compound & symmetry & case & functional & remark & substitutional energy [eV] \\
\hline
ordered HfS0.5Te1.5 & #6 & As-for-Te substitution (site 2 of 3), substitution level 1/12 & r2SCAN+D3(BJ) & - & 1.04 \\
CuHg2GaS4 & #82 & In-for-Hg substitution (site 1 of 2), substitution level 1/8 & DFT-LDA & doubtful: it includes the strain energy of another functional's geometry & -0.06 \\